DFT results

* gaseous W(OMe)2⁺, quartet, cation of: dimethoxotungsten: ωB97X-D3(BJ) charge on the W atom from Hirshfeld population analysis (HPA) 0.86 e, Hirshfeld fragment charge of each methoxido ligand 0.07 e, Hirshfeld atomic spin population of tungsten 3.01, Hirshfeld spin population on each methoxy ligand -0.01
* gaseous SnH2Br⁻, singlet, anion of: bromodihydridotin: ωB97X-D3(BJ) charge on the Sn atom from Hirshfeld population analysis (HPA) -0.18 e, Hirshfeld atomic charge of each H -0.18 e, charge on the Br atom from Hirshfeld population analysis (HPA) -0.45 e